ωB97M(2)//PBE0-D3(BJ) predicts that the gas-phase reaction SiF3N(CH3)2 → CH3NCH2 + SiHF3 (remark: not checked against measurements) has a reaction enthalpy ΔrH at T = 298 K of 167.7 kJ/mol.

r²SCAN+rVV10 gives wurtzite GaN with Sc on 25% of the cation sites ((0001) film at +3% biaxial strain, one quasi-random Ga36Sc12N48 cell, uniform polarization reversal through the layered hexagonal structure) (remark: this method missed its lab check; real films switch at far lower fields) an Ec (intrinsic, max. path slope, forward) of 20.8 MV/cm and an intrinsic switching field from the maximum slope of the energy path, backward of 20.6 MV/cm.

harmonic transition-state theory on optB88-vdW//rev-vdW-DF2 predicts that the reaction Ti(NH2)CpCl2* → Ti(HCl)Cp(NH)Cl* on N/Ti-terminated TiN(100) (remark: the same calculation in rev-vdW-DF2 missed its lab check on barriers; no saddle, and the path may rise further) has a log10(kf/s⁻¹) at 200 °C of -28.4, a log10(kf/s⁻¹) at 300 °C of -20.5 and a log10(kf/s⁻¹) at 400 °C of -14.9.

r²SCAN+rVV10 gives a free-standing (111) film of 10 cation layers cut from polar orthorhombic (Pca21) ZrO2 (polar axis c, with 1 × (F⁻ added on the positive face and O replaced by F on the negative face) per 46 Å² cell) (remark: not checked against measurements) an average nearest-neighbour bond length in cation plane 7 starting from the polarisation's positive face of 2.148 Å, an average nearest-neighbour bond length in cation plane 8 starting from the polarisation's positive face of 2.147 Å, an average nearest-neighbour bond length in cation plane 9 starting from the polarisation's positive face of 2.146 Å and an average nearest-neighbour bond length in cation plane 10 starting from the polarisation's positive face of 2.120 Å.

r²SCAN+rVV10//rev-vdW-DF2 predicts that N2 on the (10-11) surface of ruthenium (remark: the same calculation in rev-vdW-DF2 missed its lab check) has an adsorption energy, with more negative values meaning stronger binding of -1.06 eV and a formation energy w.r.t. NH3(g) + H2(g) of 0.93 eV.

optB88-vdW//r²SCAN+rVV10 gives B2H6 adsorbed on SiOCH, modeled as methylated amorphous SiO2 with 2.8 Si-CH3 and 1.4 OH per nm² (1.45 nm² periodic slab model) (remark: not checked against measurements; one patch of a glass that a learned potential made; the slab may have a lower form) a ΔE_ads for the molecularly adsorbed state (negative = stable) of -0.55 eV.

ωB97M-V/C-PCM//B3LYP-D4 predicts that the cleavage of the Ge–Ge bond in Ge(GeH3)(OH)2-GeH3 (Ge cluster model) by NH3 in aqueous solution (direct reaction in 1 M etchant without forming an adduct, 3 extra explicit solvent waters) (remark: this method missed its lab check) has a Gibbs free energy of the reactant complex relative to the separated reactants at 25 °C of 14.7 kJ/mol, a Gibbs energy at 25 °C of transition state 1 (Ge–N formation with Ge–Ge scission) with respect to the infinitely separated reactants of 116.8 kJ/mol, a ΔG(INT) relative to isolated reactants (bond cleaved, new group on central atom, T = 25 °C) of 122.7 kJ/mol, a G_rel of the 2nd TS (H transfer, 25 °C, reference: reactants at infinite separation) of 135.1 kJ/mol and a relative Gibbs energy of the post-reaction complex (25 °C, separated reactants as zero) of 21.3 kJ/mol.

transition-state theory on optB88-vdW//r²SCAN+rVV10 predicts that the reaction Mo(CO)6 → Mo(CO)5* + CO* at a full inhibitor layer of butanal (bound by butanal → C4H7O* + ½ H2; 4.0 per nm²), less one molecule per cell, on bare W(110) slab (1.48 nm² periodic slab, gas held at 10 Pa) (remark: not checked against measurements; an upper limit; with estimated vibrations) has a log10 of the reaction probability at 250 °C of 0.0.

LC-ωPBE gives a Ge dangling bond (backed by two O and one Ge) near the interface of GeO2 on Ge(001) (model 2) (1.1 Å into the amorphous GeO2 from interface 1, total charge 0, reaction: Ge• + H2O → Ge-OH + H) (remark: one path at one site in one model; the released atom ends up bonded, not free; an end point may not be fully relaxed; may include a change elsewhere in the stack; more than one step, with one saddle converged; not checked against measurements) an apparent reaction barrier measured from the isolated neutral dangling bond and gaseous H2O of 1.33 eV.

r²SCAN+rVV10 gives wurtzite AlN with Mg on 12.5% of the cation sites and Zr on 12.5% of the cation sites, with the dopants filling whole columns along c (stress-free, Al36Mg6Zr6N48 cell) (remark: this method missed its lab check) an ion-clamped dielectric constant perpendicular to c of 4.70 and an ε∞ parallel to c of 4.90.

r2SCAN predicts that polar orthorhombic (Pca21) HfO2 with La on 6.25% of the cation sites and Nb on 6.25% of the cation sites ((001) film at +2% biaxial strain, one quasi-random Hf28La2Nb2O64 cell, single domain, axis 1 the long one and 3 along the polarization as counted from fluorite) (remark: not checked against measurements) has a 33 component of the piezoelectric stress tensor e of -2.65 C/m2, a 31 component of the piezoelectric stress tensor e of -4.99 C/m2, a 32 component of the piezoelectric stress tensor e of -2.56 C/m2, a 15 component of the piezoelectric stress tensor e of -0.87 C/m2 and a 24 component of the piezoelectric stress tensor e of 0.19 C/m2.

RPBE on r²SCAN+rVV10 geometries gives isolated Sr atom on a suspended pristine 1H-MoSe2 monolayer (remark: not checked against measurements; assumes that the spin changes freely) a permeation barrier across the sheet, referenced to the landing site of 5.50 eV.